Relaxed structures from a DFT study of SiCl2CH3 adsorbed on Ni/Si-terminated NiSi(010) (axes b < a < c)

They can include metastable forms and reference structures, such as a clean host or a free molecule. Learned potentials proposed many of the starting structures, and made any amorphous part.

A slab (CCl2H3Ni40Si41), relaxed in rev-vdW-DF2 with the first 32 atoms held:
87
Lattice="11.2008 0 0 -5.6004 10.3126 0 0 0 25" pbc="T T F"
Ni 1.742 0.04 6
Ni 7.342 0.04 6
Si -0.473 0.931 6
Si 5.128 0.931 6
Ni 1.058 2.618 6
Ni 6.659 2.618 6
Si 3.273 3.509 6
Si 8.873 3.509 6
Ni 1.742 5.196 6
Ni 7.343 5.196 6
Si -0.473 6.087 6
Si 5.128 6.087 6
Ni 1.058 7.774 6
Ni 6.659 7.774 6
Si -2.328 8.666 6
Si 3.273 8.666 6
Si 2.328 1.647 7.682
Si 7.928 1.647 7.682
Ni -1.058 2.538 7.682
Ni 4.542 2.538 7.682
Si 0.473 4.225 7.682
Si 6.073 4.225 7.682
Ni -1.742 5.117 7.682
Ni 3.858 5.117 7.682
Si -3.273 6.803 7.682
Si 2.328 6.803 7.682
Ni -1.058 7.695 7.682
Ni 4.542 7.695 7.682
Si 0.473 9.382 7.682
Si 6.073 9.382 7.682
Ni -1.742 10.273 7.682
Ni 3.858 10.273 7.682
Ni 7.364 0.044 9.34
Ni 1.74 0.052 9.338
Si -0.459 0.942 9.341
Si 5.146 0.944 9.338
Si 8.853 3.509 9.344
Si -0.427 6.09 9.325
Si -2.349 8.683 9.319
Ni 1.063 2.64 9.373
Ni 6.654 2.634 9.365
Si 3.273 3.525 9.358
Ni 1.76 5.207 9.359
Ni 7.324 5.205 9.389
Si 5.111 6.098 9.364
Ni 1.078 7.786 9.362
Ni 6.641 7.784 9.357
Si 3.281 8.643 9.374
Ni -1.056 7.721 10.945
Si 2.318 1.594 11.029
Si 7.949 1.637 11.032
Ni -1.067 2.543 11.009
Ni 4.519 2.534 11.034
Ni -1.714 5.131 10.957
Si -3.221 6.839 10.995
Si 0.476 9.404 11.009
Si 6.051 9.366 11.03
Ni -1.713 10.275 10.996
Ni 3.87 10.27 11.005
Si 6.04 4.224 11.074
Si 0.467 4.259 11.076
Ni 3.866 5.123 11.075
Si 2.3 6.764 11.095
Ni 4.506 7.675 11.112
Ni 1.01 2.607 12.546
Ni 7.408 5.259 12.494
Ni 1.744 0.03 12.574
Ni 7.332 0.085 12.584
Ni 6.68 2.646 12.568
Si 3.081 3.473 12.551
Si 8.813 3.498 12.638
Ni 1.006 7.846 12.561
Ni 6.734 7.825 12.552
Si -0.415 0.859 12.677
Si 5.201 0.907 12.656
Ni 1.647 5.249 12.731
Si -0.508 6.128 12.653
Si 5.256 6.093 12.712
Si -2.324 8.64 12.681
Si 3.176 8.682 12.681
Si 4.514 5.739 14.908
Cl 2.387 5.876 15.067
Cl 4.94 3.772 15.479
H 4.92 7.924 15.978
H 6.298 6.811 16.214
C 5.201 6.885 16.208
H 4.819 6.62 17.204

A slab (CCl2H3Ni40Si41), relaxed in rev-vdW-DF2 with the first 32 atoms held:
87
Lattice="11.2008 0 0 -5.6004 10.3126 0 0 0 25" pbc="T T F"
Ni 1.742 0.04 6
Ni 7.342 0.04 6
Si -0.473 0.931 6
Si 5.128 0.931 6
Ni 1.058 2.618 6
Ni 6.659 2.618 6
Si 3.273 3.509 6
Si 8.873 3.509 6
Ni 1.742 5.196 6
Ni 7.343 5.196 6
Si -0.473 6.087 6
Si 5.128 6.087 6
Ni 1.058 7.774 6
Ni 6.659 7.774 6
Si -2.328 8.666 6
Si 3.273 8.666 6
Si 2.328 1.647 7.682
Si 7.928 1.647 7.682
Ni -1.058 2.538 7.682
Ni 4.542 2.538 7.682
Si 0.473 4.225 7.682
Si 6.073 4.225 7.682
Ni -1.742 5.117 7.682
Ni 3.858 5.117 7.682
Si -3.273 6.803 7.682
Si 2.328 6.803 7.682
Ni -1.058 7.695 7.682
Ni 4.542 7.695 7.682
Si 0.473 9.382 7.682
Si 6.073 9.382 7.682
Ni -1.742 10.273 7.682
Ni 3.858 10.273 7.682
Si -0.454 0.935 9.346
Si 5.141 0.95 9.347
Si 8.837 3.51 9.333
Si -0.45 6.105 9.324
Ni 1.064 7.79 9.344
Ni 6.64 7.781 9.344
Si -2.35 8.669 9.331
Si 3.265 8.675 9.346
Ni 1.745 0.053 9.36
Ni 7.347 0.058 9.364
Ni 1.076 2.632 9.387
Ni 6.65 2.634 9.355
Si 3.291 3.521 9.363
Ni 1.76 5.201 9.361
Ni 7.328 5.203 9.365
Si 5.121 6.068 9.376
Ni -1.087 2.546 10.978
Si 0.421 4.254 11.004
Ni -1.746 5.145 10.957
Si -3.273 6.829 11.016
Si 2.346 6.786 11.037
Ni -1.087 7.701 10.996
Ni 4.529 7.694 11.019
Si 0.473 9.35 11.021
Si 6.056 9.37 11.03
Ni -1.724 10.269 10.993
Ni 3.868 10.282 11.018
Si 2.367 1.651 11.062
Si 7.921 1.671 11.079
Ni 4.54 2.537 11.061
Si 6.102 4.178 11.091
Ni 3.896 5.101 11.114
Ni 1.013 2.677 12.501
Ni 7.364 0.034 12.558
Ni 1.738 0.069 12.559
Si -0.397 0.92 12.636
Si 5.262 0.876 12.585
Ni 1.667 5.242 12.556
Ni 7.393 5.263 12.564
Ni 1.043 7.779 12.562
Ni 6.683 7.83 12.588
Ni 6.727 2.656 12.725
Si 3.164 3.509 12.714
Si 8.878 3.531 12.654
Si -0.473 6.072 12.675
Si 5.242 6.109 12.659
Si 3.194 8.606 12.673
Si -2.381 8.651 12.674
Si 3.88 3.246 14.935
Cl 6.015 3.226 15.096
H 3.643 0.829 15.416
H 2.177 1.74 15.875
C 3.277 1.756 15.881
Cl 3.284 4.953 15.969
H 3.632 1.8 16.922

A slab (CCl2H3Ni40Si41), relaxed in rev-vdW-DF2 with the first 32 atoms held:
87
Lattice="11.2008 0 0 -5.6004 10.3126 0 0 0 25" pbc="T T F"
Ni 1.742 0.04 6
Ni 7.342 0.04 6
Si -0.473 0.931 6
Si 5.128 0.931 6
Ni 1.058 2.618 6
Ni 6.659 2.618 6
Si 3.273 3.509 6
Si 8.873 3.509 6
Ni 1.742 5.196 6
Ni 7.343 5.196 6
Si -0.473 6.087 6
Si 5.128 6.087 6
Ni 1.058 7.774 6
Ni 6.659 7.774 6
Si -2.328 8.666 6
Si 3.273 8.666 6
Si 2.328 1.647 7.682
Si 7.928 1.647 7.682
Ni -1.058 2.538 7.682
Ni 4.542 2.538 7.682
Si 0.473 4.225 7.682
Si 6.073 4.225 7.682
Ni -1.742 5.117 7.682
Ni 3.858 5.117 7.682
Si -3.273 6.803 7.682
Si 2.328 6.803 7.682
Ni -1.058 7.695 7.682
Ni 4.542 7.695 7.682
Si 0.473 9.382 7.682
Si 6.073 9.382 7.682
Ni -1.742 10.273 7.682
Ni 3.858 10.273 7.682
Si 5.159 0.941 9.333
Si 3.26 3.522 9.333
Ni 1.742 5.206 9.344
Ni 7.36 5.203 9.344
Si -0.463 6.089 9.343
Si 5.148 6.101 9.339
Si -2.347 8.671 9.349
Ni 7.356 0.049 9.368
Ni 1.726 0.051 9.395
Si -0.481 0.945 9.361
Ni 1.047 2.631 9.358
Ni 6.673 2.634 9.353
Si 8.885 3.501 9.371
Ni 1.056 7.783 9.35
Ni 6.654 7.792 9.366
Si 3.272 8.674 9.36
Si 2.373 1.687 11.015
Ni 4.547 2.562 10.982
Si 0.464 4.215 11.038
Si 6.083 4.236 11.024
Ni -1.726 5.117 11.021
Ni 3.885 5.125 10.992
Si -3.268 6.785 11.042
Si 2.322 6.776 11.029
Ni -1.079 7.682 11.008
Ni 4.517 7.688 11.044
Si 0.442 9.369 11.024
Ni -1.717 10.288 10.986
Si 7.93 1.656 11.061
Ni -1.079 2.534 11.101
Si 6.027 9.38 11.072
Ni 3.866 10.285 11.056
Ni 1.782 0.101 12.486
Ni 7.297 0.07 12.559
Si 5.181 0.933 12.641
Ni 1.131 2.681 12.576
Ni 6.641 2.676 12.584
Ni 1.75 5.211 12.576
Ni 7.332 5.232 12.598
Ni 1.024 7.784 12.561
Ni 6.668 7.803 12.579
Si 3.121 8.638 12.606
Si -2.403 8.657 12.632
Si -0.376 0.944 12.714
Si 3.274 3.512 12.684
Si 8.793 3.513 12.702
Si -0.404 6.036 12.68
Si 5.197 6.053 12.662
Si 10.279 0.648 14.984
H 7.84 0.319 15.3
Cl 5.178 8.981 15.474
H 8.306 2.026 15.563
C 8.604 0.982 15.736
Cl 0.454 1.887 15.953
H 8.657 0.797 16.82
